formula, space group, theory, result
AgScZn4, No. 216, DFT-r2SCAN, number of electrons in occupied 3d states per Sc atom 2.2; E_F-referenced center of mass of the occupied Sc 3d partial DOS -2.08 eV; number of electrons in occupied 4d states per Ag atom 9.8; E_F-referenced center of mass of the occupied Ag 4d partial DOS -5.29 eV; number of electrons in occupied 3d states per Zn atom 10; E_F-referenced center of mass of the occupied Zn 3d partial DOS -7.95 eV
C10H8CdN2O4S, No. 113, r2SCAN+rVV10, number of electrons in occupied 2p states per C atom 2.7; VBM-referenced center of mass of the occupied C 2p partial DOS -5.27 eV; number of electrons in occupied 2p states per O atom 5.0; VBM-referenced center of mass of the occupied O 2p partial DOS -2.81 eV; number of electrons in occupied 3p states per S atom 1.2; VBM-referenced center of mass of the occupied S 3p partial DOS -6.01 eV